## FeCu (space group P4/mmm, No. 123), (1 1 0) surface plane, 3.5 Å film
MACE-MPA-0 (machine-learned potential) results
surface energy: 1.7 J/m²

## diniobium carbide (space group P-3m1, No. 164)
GGA-PBE results
lattice constant a: 3.132 Å
lattice constant c: 4.980 Å
expt.: a = 3.122, c = 4.964 Å (Mo2C type)